Calculated properties

Calculations on K2ZnGeCl6 in R3, rhombohedral (-1.5% biaxial strain parallel to (10-10)) with DFT-r2SCAN (remark: without LO-TO splitting) yield a highest Γ-point phonon frequency of 348 cm^-1.
With DFT-HSE06, we obtain for BaMgAg2V2O8 in P-3, trigonal (+2.25% [1-100] uniaxial strain) (remark: without LO-TO splitting) a highest Γ-point phonon frequency of 912 cm^-1.
Calculations on YNiAuZn in R3m with DFT-r2SCAN (remark: without LO-TO splitting) yield a highest Γ-point phonon frequency of 218 cm^-1.
Calculations on MnFe2Ge3 in Cmmm, orthorhombic with DFT-HSE06 (remark: doubtful; without LO-TO splitting) yield a highest Γ-point phonon frequency of 311 cm^-1.
With DFT-r2SCAN, we obtain for MgCd2HgSe4 in I-42m, tetragonal (under biaxial strain of +2.4% in the (001) plane, other dimensions fixed) (remark: without LO-TO splitting) a highest Γ-point phonon frequency of 256 cm^-1.
Calculations on Na2Cu2ZrO4 in C2/m, monoclinic with SevenNet-0 (machine-learned potential) (remark: without LO-TO splitting) yield a highest Γ-point phonon frequency of 725 cm^-1.
With DFT-HSE06, we obtain for PdSn2 in I4/mcm, tetragonal (remark: without LO-TO splitting) a highest Γ-point phonon frequency of 183 cm^-1.
Calculations on CaAuHg3 in I4mm, tetragonal with DFT-r2SCAN (remark: without LO-TO splitting) yield a highest Γ-point phonon frequency of 136 cm^-1.
Calculations on In3GaN2As2 in Cm, monoclinic (-1% biaxial strain parallel to (010)) with DFT-PBEsol (remark: without LO-TO splitting) yield a highest Γ-point phonon frequency of 546 cm^-1.
With DFT-r2SCAN, we obtain for Cd3S2Se in R3m, rhombohedral (remark: without LO-TO splitting) a highest Γ-point phonon frequency of 291 cm^-1.
Calculations on SrGa4O7 in C2/c, monoclinic (+0.8% [001] uniaxial strain) with DFT-HSE06 (remark: without LO-TO splitting) yield a highest Γ-point phonon frequency of 833 cm^-1.
Calculations on Hf2RuCu in P4/mmm, tetragonal with DFT-PBEsol (remark: without LO-TO splitting) yield a highest Γ-point phonon frequency of 182 cm^-1.